Simulation summary

an extra Br atom in amorphous Ti42Si8N50, in one cell, at the most stable site, with nearby atoms Ti 2.50, Ti 2.60, Ti 2.71, Ti 2.84, Ti 3.12 Å away, without zero-point energy by RPBE on rescaled r2SCAN geometries (remark: not checked against measurements; a site's energy may be too low, if the glass itself settled; a most stable site has a host atom moved to another place, and a lower one may have been missed; a learned potential made the glass) -> ΔE_sol per atom from Br2(g) at the lowest-energy site -0.64 eV
Al(111) clean surface, reaction MoOCl4 → MoOCl3* + Cl* (dissociative adsorption), cell cross-section 1.10 nm² parallel to the surface by r2SCAN+rVV10 (remark: not checked against measurements) -> E_ads before reaction (negative = bound) -3.34 eV, energy change on going from the separated reactants to the product -3.52 eV